Calculated properties

Formula	Space group	System	Method	Remark	Density of states within about 0.4 eV of the Fermi level [states/eV per atom]
Ag₅PdAl₉	R3	-	r2SCAN+D3(BJ)-ATM	-	0.248
ordered Zn₀.₅Hg₀.₅AsP	C2	C2 ordering, 83% unlike pairs	SCAN+rVV10	-	0.064
TaWNb₂Si₄P₄	I4mm	-	vdW-DF2	-	0.269
Ag₃Te₆BrCl₂	P1	pressure: 3 GPa	HSE06	doubtful: the average over energy may be far from the value at the Fermi level itself, and can even change the other way	0.167